We ran r²SCAN+rVV10 on the band of the twist of SiH2 bonded to Ge and Si (one mode per cell) at the reacting site before the step SiH2* → SiH* + H* (bridging neighbouring atoms of two dimers in one row (Si and Ge)) on otherwise uncovered (001) face of silicon in its 2×1 reconstruction (2.4 nm² cell) (remark: not checked against measurements; this method's intensities are noisy on Si and Ge, and weak ones by twofold or more) and found that its out-of-plane IR intensity per cell is 0.1 km/mol.
We ran rev-vdW-DF2 on the band of the Si-O stretch of OH bonded to Si (mixed with the motion of the slab's own bonds; the lower in wavenumber of 2 such; one mode per cell) at the reacting site before the step O-H* + O-Hf(C5H5)(NMe2)2* → (O)2Hf(C5H5)(NMe2)* + HNMe2 (earlier: HfCp(NMe2)3 binds at O-H and loses NMe2 as HNMe2) on a-SiO2 (4.1 OH/nm²) (1.5 nm² cell) (remark: not checked against measurements; one small patch, and a learned potential made the glass) and found that its out-of-plane IR intensity per cell is 1.2 km/mol.